Simulation summary

MgZnO2 (I-42d) was studied in r2SCAN, where its density equals 4.28 g/cm³, its energy above competing phases equals 69 meV/atom and its cohesive energy equals 4.44 eV/atom.
KCo2O4 (#59) was studied in r2SCAN+U, where its density equals 4.27 g/cm³.
Li4CuGaSe4 (#11) was studied in r2SCAN, where its density equals 4.20 g/cm³, its energy above competing phases equals 38 meV/atom and its cohesive energy equals 3.37 eV/atom.
Within r2SCAN, WO3 (#31) is found to have a density of 6.36 g/cm³, an energy above competing phases of 8 meV/atom and a cohesive energy of 6.43 eV/atom. Experiment gives WO3 (P21/c) a density of 7.16 g/cm³ (crystalline, approximate) and a cohesive energy of 2439.8 kJ/mol (atomisation enthalpy at 298 K).
Within r2SCAN, Sc2RuTe2 (#122) is found to have a density of 6.34 g/cm³, an energy above competing phases of 145 meV/atom, a cohesive energy of 4.77 eV/atom and a states at Fermi level of 0.09 per eV per atom.
Within r2SCAN+U, Cu6Ge5O14(CO4) (P-1) is found to have a density of 3.60 g/cm³ and an energy above competing phases of 100 meV/atom.
Nb3Pd2Pt6Au (#12) was studied in r2SCAN, where its density equals 16.27 g/cm³, its energy above competing phases equals 54 meV/atom, its cohesive energy equals 6.01 eV/atom and its states at Fermi level equals 0.60 per eV per atom.
Ca10VO4(PO4)5F2 (Pm) was studied in r2SCAN, where its density equals 3.22 g/cm³, its energy above competing phases equals 2 meV/atom and its cohesive energy equals 5.92 eV/atom.
Within PBEsol, Ti3BN (#63) is found to have a density of 4.96 g/cm³, an energy above competing phases of 70 meV/atom and a states at Fermi level of 0.75 per eV per atom.
Within r2SCAN, Ca3Pd12Ag (#229) is found to have a density of 9.38 g/cm³, an energy above competing phases of 56 meV/atom, a cohesive energy of 4.03 eV/atom and a states at Fermi level of 1.05 per eV per atom.
BaSrPt2O6 (#14) was studied in r2SCAN, where its density equals 8.01 g/cm³, its energy above competing phases equals 10 meV/atom and its cohesive energy equals 4.94 eV/atom.
Within r2SCAN+rVV10, Ag3F2 (#194) is found to have a density of 8.48 g/cm³, an energy above competing phases of 4 meV/atom, a cohesive energy of 3.24 eV/atom and a states at Fermi level of 0.09 per eV per atom.
V4Si2C (#55) was studied in r2SCAN, where its density equals 5.28 g/cm³, its energy above competing phases equals 97 meV/atom, its cohesive energy equals 5.67 eV/atom and its states at Fermi level equals 0.57 per eV per atom.
2H-Au was studied in r2SCAN+rVV10, where its density equals 18.96 g/cm³, its energy above competing phases equals 4 meV/atom, its cohesive energy equals 3.81 eV/atom and its states at Fermi level equals 0.28 per eV per atom. Experiment gives Au (Fm-3m) a cohesive energy of 368 kJ/mol (heat of sublimation). Experiment gives Au (ccp, Fm-3m) a density of 19.32 g/cm³ (293 K).
Within r2SCAN, Ni2PtGa3 (#191) is found to have a density of 9.57 g/cm³, an energy above competing phases of 0 meV/atom, a cohesive energy of 4.41 eV/atom and a states at Fermi level of 0.33 per eV per atom.
Mo20FeSi42 (#71) was studied in r2SCAN, where its density equals 6.25 g/cm³, its energy above competing phases equals 19 meV/atom, its cohesive energy equals 5.42 eV/atom and its states at Fermi level equals 0.07 per eV per atom.